Calculated properties

[DFT (PBE)] Ge1 O6 Zr2 [Immm] (remark: doubtful): directionally averaged hole effective mass (harmonic mean) = 1.088 m0
[DFT (PBEsol)] Cl1 Cs1 I1 Rb1 [P4mm], -2.4% biaxial strain in the (001) plane (remark: doubtful): directionally averaged hole effective mass (harmonic mean) = 1.141 m0
[r2SCAN+D3(BJ)] InGa2Al2As5 [I-4m2], +1% biaxial strain in the (001) plane: directionally averaged hole effective mass (harmonic mean) = 0.169 m0
[DFT-LDA] F2 H1 Y1 [P4/mmm]: directionally averaged hole effective mass (harmonic mean) = 0.718 m0, Hill-averaged shear modulus G_H = 26.88 GPa, VRH Young's modulus = 70.91 GPa, elastic stiffness c11 = 241.1 GPa, elastic stiffness c12 = 12.61 GPa
[PW91] ordered PbS0.5Se0.5, two-dimensional (2D) nanosheet (remark: doubtful): directionally averaged hole effective mass (harmonic mean) = 0.220 m0
[revPBE] Ba3ZrHf2O9 [P4/mmm], +3% uniaxial strain along [001], other dimensions held (remark: doubtful): directionally averaged hole effective mass (harmonic mean) = 1.221 m0
[DFT (PBEsol)] Nb2 O8 Sc1 Y1 [P2], +1.5% biaxial strain in the (001) plane, other dimensions held: directionally averaged hole effective mass (harmonic mean) = 1.849 m0, mean in-plane stress (negative in compression) = 3.218 GPa
[DFT (PBEsol)] HgSO4 [F-43m] (remark: doubtful): directionally averaged hole effective mass (harmonic mean) = 6.505 m0
[DFT (PBE)] Cd1 S1 Se1 Zn1 [Cm]: directionally averaged hole effective mass (harmonic mean) = 0.296 m0
[DFT (PBE)] N8 Si3 Zr3 [R3]: directionally averaged hole effective mass (harmonic mean) = 1.963 m0
[GLLB-SC] BaPbZr2O6 [Amm2], -1% biaxial strain in the (100) plane (remark: doubtful): directionally averaged hole effective mass (harmonic mean) = 1.236 m0
[DFT (PBEsol)] cubic LaAlO3 [Pm-3m] (remark: doubtful): directionally averaged hole effective mass (harmonic mean) = 0.885 m0